DFT results

formula  space group  theory  unscreened free-carrier plasma energy ħω_p [eV]  minimum unscreened ħω_p over polarizations [eV]  lowest bulk plasmon energy [eV]  solar absorptance α_s (opaque) [%]  daylight transmittance of a 10 nm film [%]  hyperbolic window width [eV]
Pt2InSi2  C2/m  r2SCAN  4.92  4.50  17.94  47  20  0.00